We ran r²SCAN+rVV10 on a surface O atom (bonded to 3 Al, and to Ti of the adsorbate; 0.1 Å below the adsorbate-free surface's top heavy atom; one of 3 alike) beside intact adsorbed Ti(OMe)4 on clean α-Al2O3(0001) (coverage 0.73 per nm²) and found that its smallest bonded O–Al distance is 1.78 Å, its longest O–Al bond length is 1.97 Å and its length of the O-Ti bond to the adsorbed species is 2.21 Å.